First-principles data

crystal  system  theory  remark  bond strength (BDE, 0 K) [eV]
dissociation of C2F5 into CF3CF and F in the gas phase  parent molecule: pentafluoroethyl radical  PBE0-D3(BJ)//ωB97X-D3(BJ)  not checked against measurements  5.01
dissociation of SbCl3(OH2) into SbCl2(OH2) and Cl in the gas phase  -  B2GP-PLYP-D3(BJ)//ωB97X-D3(BJ)  not checked against measurements  3.39